At the PET-MAD-S 1.6 (machine-learned potential) level, Y₂ZnAl (Amm2, #38) shows a compression modulus of 53 GPa.
At the r2SCAN meta-GGA level, ZnTa₂O₆ (C2, #5) shows a compression modulus of 116 GPa.
According to r2SCAN meta-GGA, Ca₂CoPtN (P4/mmm, #123) has a compression modulus of 97 GPa.
At the DFT (PBEsol) level, TiNbMoZn (P4mm) shows a compression modulus of 166 GPa.
At the PET-OMat-S (machine-learned potential) level, Pd3RhCo6 (Amm2) shows a compression modulus of 175 GPa.
According to DFT (PBEsol), CrFe₂Rh (I4/mmm, #139) (remark: doubtful) has a compression modulus of 128 GPa.
According to LC-ωPBE+SOC, Cs₄Cd₂SnSi (Amm2, #38) has a compression modulus of 14 GPa.
According to DFT (PBEsol), B2 RhMg has a compression modulus of 130 GPa.
At the PET-MAD-S 1.6 (machine-learned potential) level, NbTi₅C₃N₃ (P4mm, #99) shows a compression modulus of 260 GPa.
According to DFT (PBEsol), PtPdGeSi (Pmn2₁, #31) has a compression modulus of 166 GPa.
At the DFT (PBEsol) level, Mg₂ScAu (P4mm, #99) shows a compression modulus of 59 GPa.
According to r2SCAN meta-GGA, Sr₂AlTaO₆ (I4/m, #87) has a compression modulus of 188 GPa.
According to MACE-MPA-0 (machine-learned potential), LuScSi (I4/mmm, #139) has a compression modulus of 74 GPa.
According to HSE06+D3(BJ), Sr₂SnI₆ (C2/m, #12) has a compression modulus of 16 GPa.
At the DFT (PBEsol) level, BaSrZn (F4̄3m, #216) shows a compression modulus of 17 GPa.
According to DFT (PBEsol), PtCuAl₂ (Cm, #8) has a compression modulus of 152 GPa.
According to DFT (PBEsol), TaMo₇ (I4/mmm, #139) has a compression modulus of 271 GPa.
At the PET-OMAD-S (machine-learned potential) level, Na₂SrSnCl₆ (R3, #146) shows a compression modulus of 22 GPa.
At the HISS level, TaZrCrMo₃ (R3m, #160) shows a compression modulus of 238 GPa.
According to MACE-MPA-0 (machine-learned potential), Pb₆HgTe₇ (I4/mmm, #139) has a compression modulus of 38 GPa.
At the HSE06 hybrid DFT level, ScZr₂Al (P4/mmm, #123) shows a compression modulus of 90 GPa.
According to DFT (PBEsol), Ti₃Fe (Immm, #71) has a compression modulus of 148 GPa.
According to DFT (PBEsol), Sc₂AsSe (R3̄m, #166) has a compression modulus of 90 GPa.
At the optPBE-vdW level, Ra₃CaO₄ (Cmmm, #65) shows a compression modulus of 68 GPa.